{"compound": "VRh₁₈Zn₁₀B₈", "space_group": "P4/mbm", "method": "r²SCAN", "formation enthalpy [eV/atom]": -0.46}
{"compound": "PtCd2In", "space_group": "P63/mmc", "method": "r²SCAN+rVV10", "compression modulus [GPa]": 107}
{"compound": "LaPdIn₂(112) surface", "space_group": "Cmcm", "method": "r²SCAN", "E_surf [J m-2]": 0.87}
{"compound": "chalcopyrite BeSnP₂(111) surface", "method": "r²SCAN", "remark": "may be polar", "E_surf [J m-2]": 1.12}
{"compound": "Mg₅GaSn", "space_group": "P4/mmm", "method": "r²SCAN", "mass density [g/cm3]": 3.34, "energy relative to competing phases [meV per atom]": 47, "cohesive energy (E_coh) [eV/atom]": 2.23, "DOS at the Fermi level [per eV per atom]": 0.26}
{"compound": "Ta₁₁Rh₄", "space_group": "P4₂/mnm", "method": "r²SCAN", "compression modulus [GPa]": 237}
{"compound": "Ag₁₆Cu₈PdP₇Se₃₂", "space_group": "P1", "method": "r²SCAN", "compression modulus [GPa]": 43}
{"compound": "Hf₃ZrN₄", "space_group": "P6₃/mmc", "system": "interstitial Cl atom", "method": "r²SCAN", "net spin moment change of the simulation cell after inserting one chlorine atom [Bohr magnetons]": 0.00}
{"compound": "Co₆Si₂B", "space_group": "P-62m", "method": "r²SCAN", "formation energy of the most stable exchange antisite pair [eV]": 1.35}
{"compound": "HfMoN", "space_group": "P4/nmm", "method": "r²SCAN", "magnetic moment [μB per atom]": 0.00}
{"compound": "GdWO₄Br", "space_group": "P-1", "method": "r²SCAN", "remark": "the magnetic order is undecided", "maximum local moment m_max [Bohr magnetons]": 6.87, "Js [T]": 0.00, "ferromagnetic stabilization energy relative to the lowest competing magnetic order [meV per magnetic atom]": 0.0}
{"compound": "Ca₃Mg₂Ni₁₃", "space_group": "R-3m", "method": "r²SCAN", "mass density [g/cm3]": 6.25, "energy relative to competing phases [meV per atom]": 19, "cohesive energy (E_coh) [eV/atom]": 4.01, "DOS at the Fermi level [per eV per atom]": 0.71}
{"compound": "Ca₂Cu₁₂Zn₅", "space_group": "R-3m", "method": "r²SCAN", "formation enthalpy [eV/atom]": -0.12}
{"compound": "CsSmSiS4", "space_group": "P212121", "system": "anion: S", "method": "r²SCAN+rVV10", "hydrolysis energy (forming H₂S) [eV per H₂O]": -0.68}
{"compound": "Cd2Si2SbAs3", "space_group": "C2", "method": "r²SCAN+rVV10", "compression modulus [GPa]": 66}
{"compound": "LaSbO", "space_group": "P21/m", "system": "neutral La vacancy", "method": "r²SCAN", "vacancy-induced change in total magnetic moment [Bohr magnetons]": 0.00}
{"compound": "Y₄PtO₄(PO₄)₃", "space_group": "P1", "method": "r²SCAN", "formation enthalpy [eV/atom]": -2.84}
{"compound": "NaGaCl₄(111) surface", "space_group": "P2₁2₁2₁", "method": "r²SCAN+rVV10", "E_surf [J m-2]": 0.20}
{"compound": "AgMg₂AlS₄", "space_group": "I-42m", "method": "r²SCAN", "mass density [g/cm3]": 2.94, "energy relative to competing phases [meV per atom]": 9, "cohesive energy (E_coh) [eV/atom]": 4.00}
{"compound": "B₂C₁₈O₄F₁₂", "space_group": "P2₁/c", "method": "HSE", "calculated direct gap Eg^dir [eV]": 2.01}
{"compound": "MgNbFe4", "space_group": "F-43m", "method": "r²SCAN", "cell volume per atom [Å³/atom]": 13.5}
{"compound": "RbGdW₂O₈", "space_group": "C2/c", "method": "r²SCAN+U", "remark": "the magnetic order is undecided", "magnetic moment [μB per atom]": 0.00}
{"compound": "Na₂MnF₈", "space_group": "Pnma", "method": "HSE", "calculated electronic band gap [eV]": 2.02}
{"compound": "La₂CuSb₄", "space_group": "P-4m2", "method": "r²SCAN", "formation enthalpy [eV/atom]": -0.92}
{"compound": "ScTiO(110) surface", "space_group": "P4/nmm", "method": "r²SCAN", "remark": "on (110), N next to Sc, H to Sc and Ti", "dissociation barrier of adsorbed NH₃ (r2SCAN) [eV]": 0.62, "NH₃ dissociation TS energy (r2SCAN) [eV]": -0.419}
{"compound": "scheelite GdVO₄", "method": "r²SCAN, with HSE06's ε∞", "highest phonon frequency at Γ with the non-analytical term correction [1/cm]": 930}
{"compound": "KAlO2", "space_group": "I-42d", "system": "neutral Al vacancy", "method": "r²SCAN+rVV10", "vacancy-induced change in total magnetic moment [Bohr magnetons]": 3}
{"compound": "Rh(111) surface", "method": "RPBE", "hydrogen adsorption energy calculated with the RPBE functional [eV]": -0.40, "sulfur adsorption energy calculated with the RPBE functional [eV]": -1.95, "difference in energy of adsorption (H minus S) at the GGA-RPBE level [eV]": 1.55}
{"compound": "trirutile FeTa₂O₆", "method": "HSE", "calculated direct gap Eg^dir [eV]": 2.50}
{"compound": "Mn5Ga3", "space_group": "Cmmm", "system": "(221) surface", "method": "r²SCAN", "r²SCAN adsorption energy E_ads of molecularly adsorbed H₂O [eV]": -0.53}
{"compound": "Ba7Sr8TaO4(O2)14", "space_group": "P1", "method": "r²SCAN", "formation enthalpy [eV/atom]": -2.11}
{"compound": "Sc4AgIn3", "space_group": "P4/mmm", "method": "r²SCAN", "mass density [g/cm3]": 6.03, "energy relative to competing phases [meV per atom]": 19, "cohesive energy (E_coh) [eV/atom]": 3.75, "DOS at the Fermi level [per eV per atom]": 0.61}